DFT results

| Compound | Case | Method | Remark | Work function of the uncoated surface [eV] |
|---|---|---|---|---|
| bare Al(111) surface | ordered monolayer of the carboxylic acid C8H8O2 (R-COOH → RCOO* + ½ H2, R = benzyl), 4.84 molecules per nm², 2 per cell | r2SCAN+rVV10 on rev-vdW-DF2 geometries | not checked against measurements | 4.16 |